Simulation summary

We ran r²SCAN on Mg8NiAg2 (C2/m) and found that its average volume per atom is 19.3 Å3/atom.